First-principles data

* rutile HfO2(100) slab, slab thickness = 12.1 Å: PBEsol (remark: doubtful: it includes the strain energy of another functional's geometry) surface energy 1.39 J m-2